Calculated properties

Task: estimate the GFN1-xTB (tight binding) result for SiGe7 in Amm2.
Answer: computed energy gap between occupied and unoccupied states 0.000 eV

Q: What does PBE+D3(BJ) give for a Pb dopant on a Sb site in BiSbSeTe₂ in R3m (1 in 7)?
A: The computed energy gap between occupied and unoccupied states is 0.000 eV.

Q: What does HSEsol give for a neutral N-site vacancy (site 2 of 2) in β-Si₃N₄ (28-atom cell)?
A: The computed energy gap between occupied and unoccupied states is 0.000 eV.

Q: What does PBE give for GaVSe₄ in I4̄?
A: The computed energy gap between occupied and unoccupied states is 0.000 eV.

Q: What does PBEsol give for a neutral Si vacancy (site 6 of 12) in GeSi3 in P3m1 (48-atom cell)?
A: The computed energy gap between occupied and unoccupied states is 0.000 eV.

Q: What does PW91 give for an O dopant on a N site (next to 3 Al and 1 In) in In₃GaAl₂N₆ in P3m1 (1 in 18)?
A: The computed energy gap between occupied and unoccupied states is 0.000 eV.

Task: estimate the WC result for a N dopant on an O site (next to 2 Ta) in K₂TaSbO₆ in P4/mmm (16.7% N).
Answer: computed energy gap between occupied and unoccupied states 0.000 eV

Q: What does r2SCAN give for a neutral Cd-on-Sn antisite defect in Cd₂SnS₃ in P3̄m1 (24-atom cell)?
A: The computed energy gap between occupied and unoccupied states is 0.000 eV.